Calculated properties

At the HSE level, a (110)-oriented surface of ScIn(AsO4)2 in I-4m2, No. 119 (terminated by 2 O, with ScAs beneath, from the bulk band edges) shows a CBM depth below vacuum of 4.72 eV.